HSEsol gives rhombohedral ordered Ge0.5Si0.5CrSe3 (R3, rhombohedral) a largest atomic spin magnetic moment of 3.114 μ_B.
HSE03 predicts that Va_In^{×} in luzonite-type In0.75Ga0.25As (P-43m, cubic) (32-atom cell) has a largest atomic spin magnetic moment of 0.218 μ_B.
WC predicts that a neutral Ga vacancy (site 1 of 4) in Ga2AlN3 (P3m1) (48-atom cell) has a largest atomic spin magnetic moment of 0.250 μ_B.
r2SCAN+rVV10 predicts that Va_As^{×} in tetragonal B2SbAs (P-4m2, tetragonal) (32-atom cell) has a largest atomic spin magnetic moment of 0.113 μ_B.
DFT (PBE) predicts that pseudobrookite ferric titanate(001) (10.1 Å film) (remark: not the ground state) has a largest atomic spin magnetic moment of 3.583 μ_B.
DFT (LDA) gives perovskite calcium manganate(100) (Pnma, orthorhombic) (10.6 Å film) (remark: not the ground state) a largest atomic spin magnetic moment of 2.600 μ_B.
hybrid DFT (HSE06) predicts that an isolated sheet of TiCrBr6 has a largest atomic spin magnetic moment of 3.115 μ_B.
DFT (r2SCAN) predicts that Mn3NiF8 (P2/m) has a largest atomic spin magnetic moment of 4.600 μ_B.